The (010) surface of Bi3PS3 (P21/m) (10.2 Å film) was studied in N12-SX, where its computed energy gap equals 0.48 eV.
Within mTASK, a sheet of RhSbS3 (P21/m) (2 layers) is found to have a computed energy gap of 0.44 eV.
Ge1 P2 (Pa-3) was studied in TASK, where its computed energy gap equals 0.00 eV.
Within HSE, a Co1 P1 S1(100) slab (Pca21) (t_film = 10.7 Å) is found to have a computed energy gap of 1.01 eV. Experiment gives bulk Co1 P1 S1 (pyrite-type derivative, tetragonal) a band gap of 0.4 eV (298 K).
Within HSE, a Cu3 Ge1(311) slab (Pm-3m) (t_film = 6.6 Å) is found to have a computed energy gap of 0.00 eV.
Within optPBE-vdW, an As1 Ba1 F1(001) slab (Cmcm) (t_film = 6.5 Å) (remark: doubtful: the gap is so narrow that the bands may be crossed or inverted) is found to have a computed energy gap of 0.10 eV.
Within HSE, LiPdH (P4/mmm) is found to have a computed energy gap of 0.00 eV.
an Ag1 Mg6 Pt2(10-11) slab (P-3m1) (t_film = 14.4 Å) was studied in HSE, where its computed energy gap equals 0.00 eV.
Pt4 Ru1 Ta1 (F-43m) was studied in PBEsol+DMFT, where its computed energy gap equals 0.00 eV.
Within r²SCAN, TlSe-type In0.5Ga0.5Se (I4/mcm) is found to have a computed energy gap of 0.00 eV.
Within r²SCAN, Ga1 In1 Rh3 S2 (R-3m) is found to have a computed energy gap of 0.00 eV.
Within GGA-PBEsol, a Cu3Au-type PtNi3(111) slab (t_film = 4.2 Å) is found to have a computed energy gap of 0.00 eV.
Within HSE, an Ag3 Au2 Zn6(100) slab (C2/m) (t_film = 6.2 Å) is found to have a computed energy gap of 0.00 eV.
Within DSH, Bi1 S18 Sb3 Si6 (P3) is found to have a computed energy gap of 3.30 eV.
Within DD-RSH-CAM, ordered Ba0.5Sr1.5MgS2Br2 (Amm2) is found to have a computed energy gap of 4.30 eV.
Co5 Nb1 (Cmmm) was studied in HSE, where its computed energy gap equals 0.00 eV.